Q: What does r²SCAN give for Ti5GeSb2 (I4/mcm)?
A: The volume per atom is 17.5 Å³/atom.

Task: estimate the OFR2 result for a substitutional silicon impurity at the indium site (next to 2 Ga and 10 In) in In6Ga intermetallic (C2/m) (1 in 24) (remark: doubtful: it includes the strain energy of another functional's geometry).
Answer: substitutional energy 0.93 eV

Q: What does r²SCAN give for the (100) surface of Sr2MnTeO6 (I4/m) (8.4 Å film) (remark: not the ground state)?
A: The surface energy is 0.83 J m-2.

Q: What does LAK give for a substitutional cadmium impurity at the magnesium site (6-fold site) in CaMg4Rh intermetallic (Pmma) (1 in 16) (remark: doubtful: it includes the strain energy of another functional's geometry)?
A: The substitutional energy is 0.09 eV.

Task: estimate the r2SCAN+rVV10 result for a substitutional bismuth impurity at the selenium site (next to 1 Ta and 2 W) in tantalum niobium tungsten selenide Ta2NbWSe8 (Pmm2) (1 in 16).
Answer: substitutional energy 2.21 eV

Q: What does r²SCAN give for a substitutional tin impurity at the phosphorus site in Sc6P2As3Sb (C2/m) (1 in 6)?
A: The unit-cell parameter a is 17.02 Å, the unit-cell parameter b is 3.901 Å, the c is 7.829 Å, the mean dopant-site bond length (CN = 6) is 2.870 Å and the change in cell volume per atom is 1.652 %.

Task: estimate the MEAM (force field) result for the (110) surface of PtNi5 intermetallic (P4/mmm) (3.6 Å film).
Answer: surface energy 1.90 J m-2

Q: What does PET-OMat-S (machine-learned potential) give for Zr2Ni3Ir (R-3m)?
A: The volume per atom is 14.7 Å³/atom.

Task: estimate the LDA result for a neutral chlorine vacancy (next to 1 Mn) in sodium thallium manganese chloride NaTl2MnCl6 (I4/m) (30-atom cell, from the pure elements) (remark: doubtful: it includes the strain energy of another functional's geometry).
Answer: defect formation enthalpy ΔH_f 1.87 eV

Q: What does r2SCAN+rVV10 give for a substitutional gallium impurity at the nickel site (next to 7 Al, 1 Cu and 6 Ni) in Ni6CuAl5 intermetallic (C2/m) (1 in 12)?
A: The DOS near E_F (about ±0.4 eV) is 0.411 states/eV per atom.

Q: What does GGA-PBEsol give for the (11-20) surface of BaGaAl intermetallic (P-6m2) (8.9 Å film)?
A: The surface energy is 0.90 J m-2.

Q: What does LDA give for a substitutional zirconium impurity at the indium site in Nb3In intermetallic (Pm-3n) (1 in 8)?
A: The DOS near E_F (about ±0.4 eV) is 1.208 states/eV per atom.